Computed values

| Compound | Case | Theory | Remark | d(H–O) of the reacting pair at the TS [Å] | d(C–O) of the reacting pair at the TS [Å] | d(C–H) of the reacting pair at the TS [Å] |
|---|---|---|---|---|---|---|
| amorphous SiO2 with 4.1 OH per 100 Å² of surface | reaction [C4H10O2Si]H* + RuO4 → [C4H10O2Si]ORuO2(OH)* at a full inhibitor layer of butyltrihydroxysilane (bound by Si(nBu)(OH)3 + H* → SiC4H11O2* + H2O; 2.8 per nm²), 1.45 nm² surface unit cell | r²SCAN+rVV10 | one patch of a glass that a learned potential made; the slab has a lower form | 1.15 | 2.36 | 1.44 |